orthorhombic GeO in Pca21, 2D form, layer number N = 1 / HSE06+BSE / binding energy of the lowest direct exciton 1.684 eV / energy of the lowest bright exciton 2.824 eV
monoclinic Cu4SiGeSe6 in Cm / r2SCAN (remark: doubtful) / electron effective mass 0.09 m_e
triclinic Pt3Cs6CP5 in P1, widely separated impurity pair / r2SCAN / calculated widest gap near the Fermi level 0.441 eV / calculated gap between filled and empty levels 0.441 eV
YGa6 in P4/nbm, neutral Y-on-Ga antisite (5-fold site), 28-atom cell, Ga-rich / r2SCAN (remark: doubtful) / formation energy 3.53 eV
LaYAsSb in R3m, (11-20) surface, 4.3 Å film / PET-OMat-S (machine-learned potential) / surface energy 0.83 J/m2
Ge6Si3C in I-4m2, Sn substituting for C, 1 in 5 / PBEsol / substitution energy -3.07 eV
monoclinic GeSi6C6Sn in Cm, neutral lithium at an interstitial site, supercell size: 42 atoms, reference: pure elements / r2SCAN+SOC (remark: doubtful: it includes the strain energy of another functional's geometry) / formation energy 1.42 eV
rhombohedral IrCuS2 (11-20) surface in R-3m, 10.7 Å thin film / OFR2 (remark: doubtful: it includes the strain energy of another functional's geometry) / surface energy 1.07 J/m2
orthorhombic PdNb2 (100) surface in Fmmm, 3.6 Å thin film / HISS+SOC / work function 3.88 eV
orthorhombic Ni4PdFe3 in Pmma / r2SCAN / density of states within about 0.4 eV of the Fermi level 0.647 states/eV per atom / spin polarisation near the Fermi level -57.42 % / largest spin moment on one atom 3.144 μB
AuGaS2 in R-3m, (11-20) surface, 7.2 Å film / HSE06 / calculated smallest direct gap 3.268 eV
monoclinic CsO3 (100) surface in P21/c, 11.6 Å thin film / PBEsol / electron affinity 3.47 eV